First-principles data

wurtzite MgSe [P63mc], +2.4% biaxial strain in the (10-10) plane | HSE06 hybrid DFT | calculated bandgap: 3.45 eV; vs measured: unstrained MgSe (zinc blende, F-43m): band gap = 4.05 eV (300 K)
CaAuAl [P-62m], same cell size and shape as CaCuAl | r2SCAN meta-GGA | density of states within about 0.2 eV of the Fermi energy: 0.527 states/eV per atom